First-principles data

a single Ge adatom on W(100)
functional: r2SCAN+rVV10
remark: the slab's magnetism may be an artefact
closest W separation at the energetically most favourable adsorption site: 2.61 angstrom
z<sub>ad</sub> − z<sub>top</sub>(clean) at the lowest-energy site: 1.28 angstrom
Bader charge q in the most favorable site: -0.69 e
absolute Hirshfeld spin moment of the adatom at its most stable site: 0.00 μ_B

SF6 adsorbed on θ-TaN(0001), with a full layer of NH in the places of the next N, coverage 1.12 per nm², intact
functional: r2SCAN+rVV10
remark: not checked against measurements; an idealized termination; at best metastable, as a reacted form is lower in r2SCAN+rVV10
ΔE<sub>ads</sub> (negative means binding): -0.26 eV

platinum dialuminide [Fm-3m], migration of the C interstitial, at rest C takes a site of Pt and pushes that atom out, at the highest saddle for diffusion in three dimensions, C next to 2 Al and 2 Pt
functional: DFT (r2SCAN)
lower vibrational energy ħω of C perpendicular to the migration path (host atoms fixed): 56 meV
higher C vibrational frequency ħω normal to the jump path in a rigid host lattice: 84 meV

Aurivillius-phase strontium bismuth tantalate [Cmc2<sub>1</sub>], Ru on the Bi site, with the pure elements as reservoirs
functional: r2SCAN with HSE06 band edges
remark: not checked against measurements
defect formation energy at mid-gap: 2.21 eV
most stable charge state with the Fermi level at midgap: 2 e

bond scission of adsorbed CH<sub>2</sub>CCH<sub>2</sub>O that gives CH<sub>2</sub>CCH<sub>2</sub>* and O* on cobalt (0001)
functional: r2SCAN+rVV10//rev-vdW-DF2
remark: the same calculation in rev-vdW-DF2 missed its lab check
E<sub>a</sub> from the adsorbed reactant: 0.49 eV

β-silicon nitride, Ir on the Si site, charge 0, spin 1/2, about Cs symmetry, nucleus: N with 3 Si at 1.72 Å, 4.41 Å from the atom with the most spin
functional: hybrid DFT (HSE06)
N<sub>p</sub>↑ − N<sub>p</sub>↓ in the atom's PAW sphere: 0.010 electrons

the reaction Al(CH3CH(CH2)CH3)2(CH3)* → Al(CH3CH(CH2)CH3)2* + CH3* on Al-terminated D023-ZrAl3(110)
functional: harmonic transition-state theory on rev-vdW-DF2
remark: this method missed its lab check on barriers
log10 k<sub>fwd</sub> (s⁻¹) at 200 °C: 12.6
log10 k<sub>fwd</sub> (s⁻¹) at 300 °C: 12.6
log10 k<sub>fwd</sub> (s⁻¹) at 400 °C: 12.7
lg(k<sub>rev</sub>/s⁻¹) at 300 °C, site-normalised, unit coverages: 10.3
base-10 logarithm of the reactive sticking coefficient at 300 °C: 0.0

wurtzite Al0.75Sc0.25N with P on 4.17% of the anion sites, stress-free, one quasi-random Al36Sc12P2N46 cell, uniform polarization reversal through the layered hexagonal structure
functional: HSE06 on r2SCAN+rVV10 geometries
computed band gap E<sub>g</sub> (at the transition state): 2.5 eV

individual Sn adatom at the Ag(111) B-step with triangular microfacets
functional: RPBE
remark: the adatom is metastable, as it's lower once it enters or rearranges the surface
step-foot site energy referenced to the terrace: -0.532 eV

gaseous CoCl2(OH2), name: aquadichlorocobalt
functional: binary-encounter-Bethe (BEB) theory on Hartree-Fock orbitals with an ωB97M-V threshold
remark: not checked against measurements
Maxwell-averaged electron ionisation rate coefficient ⟨σv⟩ at T<sub>e</sub> = 2 eV: 2.1e-16 m³/s
Maxwell-averaged electron ionisation rate coefficient ⟨σv⟩ at T<sub>e</sub> = 3 eV: 2e-15 m³/s
Maxwell-averaged electron ionisation rate coefficient ⟨σv⟩ at T<sub>e</sub> = 5 eV: 1.4e-14 m³/s

bixbyite yttrium oxide, complex formed by Hf on the Y site and Zr on the Y site, charge +1, spin 1/2, on the Y site with 6 O at a mean 2.28 Å and the Y site with 6 O at a mean 2.28 Å, about C1 symmetry, nucleus: Y with 6 O at 2.23 to 2.44 Å, 3.82 Å from the atom with the most spin
functional: DD-PBE0 on HSE06 geometries
remark: hardly checked against measurements for such a metal; the isotropic part lacks core polarization
isotropic hyperfine constant a of yttrium-89: -20.2 MHz
Y-89 axial HFCC b (A∥ = a<sub>iso</sub> + 2b): -2.65 MHz

rhombohedral BaTiO3 [R3m], Fe on Ti's site
functional: hybrid DFT (HSE06)
remark: less sure for a partly filled d or f shell; a charge may not be stable; the host's gap is unsure; this method missed its lab check
(2+/+) CTL above the VBM: 0.62 eV
(2+/+) CTL below the CBM: 3.54 eV